Calculated properties

When As2Te2Se (P21/c, #14) is calculated with r²SCAN+rVV10, the formation energy per atom is -0.02 eV/atom.